{"formula": "Zn4Se2STe", "sg": "No. 121", "xc": "PBEsol", "vt (polycrystal) [km/s]": 2.337, "elastic Debye temperature θD [K]": 274.6}
{"formula": "Al6S2OSe6", "sg": "No. 44", "xc": "MACE-MPA-0 (machine-learned potential)", "vt (polycrystal) [km/s]": 2.598, "elastic Debye temperature θD [K]": 295.1}
{"formula": "Mn3Fe6SiGe2", "sg": "No. 71", "xc": "PET-OMat-S (machine-learned potential)", "vt (polycrystal) [km/s]": 3.624, "elastic Debye temperature θD [K]": 538.4}
{"formula": "Ir4Ag2Rh", "sg": "Cmcm", "xc": "PET-OMat-S (machine-learned potential)", "vt (polycrystal) [km/s]": 2.289, "elastic Debye temperature θD [K]": 306.8}
{"formula": "TaTi3Nb10Pd2", "sg": "Pmmm", "xc": "PET-MAD-S 1.6 (machine-learned potential)", "vt (polycrystal) [km/s]": 1.990, "elastic Debye temperature θD [K]": 258.6}
{"formula": "Mn3RuIn4Sn4 intermetallic", "sg": "No. 75", "xc": "MACE-MPA-0 (machine-learned potential)", "vt (polycrystal) [km/s]": 2.049, "elastic Debye temperature θD [K]": 247.8}
{"formula": "Y3AgPd2Si2Ge", "sg": "No. 38", "xc": "PET-OMat-S (machine-learned potential)", "vt (polycrystal) [km/s]": 2.581, "elastic Debye temperature θD [K]": 318.5}
{"formula": "Ca4Mg2Co3Rh", "sg": "C2", "xc": "MACE-MPA-0 (machine-learned potential)", "vt (polycrystal) [km/s]": 2.275, "elastic Debye temperature θD [K]": 270.4}
{"formula": "Li2BaCd2SiGe", "sg": "C2/m", "xc": "PET-OMat-S (machine-learned potential)", "vt (polycrystal) [km/s]": 2.255, "elastic Debye temperature θD [K]": 261.7}
{"formula": "ordered Ta0.125Nb0.875N", "sg": "No. 187", "xc": "PET-OMat-S (machine-learned potential)", "vt (polycrystal) [km/s]": 4.437, "elastic Debye temperature θD [K]": 662.9}
{"formula": "Zr2VC (zirconium vanadium carbide)", "sg": "No. 194", "xc": "PBEsol", "vt (polycrystal) [km/s]": 2.469, "elastic Debye temperature θD [K]": 329.4}
{"formula": "Mg3Te2Se", "sg": "No. 71", "xc": "r2SCAN", "vt (polycrystal) [km/s]": 2.814, "elastic Debye temperature θD [K]": 319.9}
{"formula": "AlPtNi12Cu2", "sg": "I4/mmm", "xc": "MACE-MPA-0 (machine-learned potential)", "vt (polycrystal) [km/s]": 2.931, "elastic Debye temperature θD [K]": 432.5}
{"formula": "Ca2TaNb3Ru6 intermetallic", "sg": "No. 107", "xc": "SevenNet-l3i5 (machine-learned potential)", "vt (polycrystal) [km/s]": 2.153, "elastic Debye temperature θD [K]": 278.4}
{"formula": "Ta10W8CoRu intermetallic", "sg": "No. 139", "xc": "SevenNet-l3i5 (machine-learned potential)", "vt (polycrystal) [km/s]": 1.776, "elastic Debye temperature θD [K]": 234.3}
{"formula": "Co3PtAl4 intermetallic", "sg": "No. 229", "xc": "PET-OMat-S (machine-learned potential)", "vt (polycrystal) [km/s]": 2.539, "elastic Debye temperature θD [K]": 366.4}
{"formula": "Ta3V3Si2 (tantalum vanadium silicide)", "sg": "No. 155", "xc": "r2SCAN", "vt (polycrystal) [km/s]": 2.532, "elastic Debye temperature θD [K]": 345.6}
{"formula": "SrCaMgP2", "sg": "Cmc21", "xc": "PBEsol", "vt (polycrystal) [km/s]": 3.300, "elastic Debye temperature θD [K]": 376.2}
{"formula": "BaCaSc8Ga10", "sg": "I4/mmm", "xc": "PET-OMAD-S (machine-learned potential)", "vt (polycrystal) [km/s]": 2.257, "elastic Debye temperature θD [K]": 278.5}
{"formula": "BaSrCuSi2O7", "sg": "No. 4", "xc": "MACE-MPA-0 (machine-learned potential)", "vt (polycrystal) [km/s]": 2.983, "elastic Debye temperature θD [K]": 401.6}
{"formula": "Sr2Ni2Pd4Sn intermetallic", "sg": "No. 5", "xc": "PET-OMat-S (machine-learned potential)", "vt (polycrystal) [km/s]": 1.809, "elastic Debye temperature θD [K]": 225.1}
{"formula": "Cs2K2Mg4Sb3As", "sg": "No. 107", "xc": "PET-MAD-S 1.6 (machine-learned potential)", "vt (polycrystal) [km/s]": 1.929, "elastic Debye temperature θD [K]": 197.8}
{"formula": "SrPbScBiO6", "sg": "No. 146", "xc": "PBEsol", "vt (polycrystal) [km/s]": 2.683, "elastic Debye temperature θD [K]": 370.8}
{"formula": "Cs2U2O6BrCl", "sg": "No. 6", "xc": "PBEsol", "vt (polycrystal) [km/s]": 1.558, "elastic Debye temperature θD [K]": 181.3}
{"formula": "Ag2AlGaS4 (silver aluminum gallium sulfide)", "sg": "No. 82", "xc": "SevenNet-l3i5+D3(BJ) (machine-learned potential)", "vt (polycrystal) [km/s]": 1.809, "elastic Debye temperature θD [K]": 220.8}
{"formula": "Cd3HgSe3S", "sg": "Amm2", "xc": "PET-OMat-S (machine-learned potential)", "vt (polycrystal) [km/s]": 1.614, "elastic Debye temperature θD [K]": 175.5}
{"formula": "HfTaW2Si4C8", "sg": "No. 8", "xc": "PET-MAD-S 1.6 (machine-learned potential)", "vt (polycrystal) [km/s]": 3.592, "elastic Debye temperature θD [K]": 520.0}
{"formula": "Eu2Rh2Al8Si3Ge", "sg": "I4mm", "xc": "MACE-MPA-0 (machine-learned potential)", "vt (polycrystal) [km/s]": 3.055, "elastic Debye temperature θD [K]": 384.2}
{"formula": "LiCuZnHfS4", "sg": "No. 16", "xc": "LDA", "vt (polycrystal) [km/s]": 1.821, "elastic Debye temperature θD [K]": 228.9}
{"formula": "Mo2As2P", "sg": "No. 44", "xc": "PET-MAD-S 1.6 (machine-learned potential)", "vt (polycrystal) [km/s]": 3.729, "elastic Debye temperature θD [K]": 477.1}
{"formula": "Ba8SrCa3N4Bi4", "sg": "No. 139", "xc": "SevenNet-0 (machine-learned potential)", "vt (polycrystal) [km/s]": 1.887, "elastic Debye temperature θD [K]": 196.5}
{"formula": "LaYSc2Zn2In2", "sg": "No. 115", "xc": "HSE06", "vt (polycrystal) [km/s]": 2.342, "elastic Debye temperature θD [K]": 268.7}